Calculated properties

Q: What does r2SCAN+rVV10 with HSE06 band edges give for body-centered cubic Ta(100) deposited on rhombohedral Y6WO12(01-12) (remark: this method failed a lab check: a barrier's change between two metals on one substrate)?
A: The n-type Schottky barrier height is 0.403 eV and the p-type Schottky barrier height is 4.01 eV.

Q: What does r2SCAN+rVV10 give for P-3m1 SnS2(0001) on R-3m Bi2Te2S(0001)?
A: The W_sep is 0.224 J/m2, the closest atomic contact across the interface is 3.60 Å and the dipole potential step across the interface is 0.125 eV.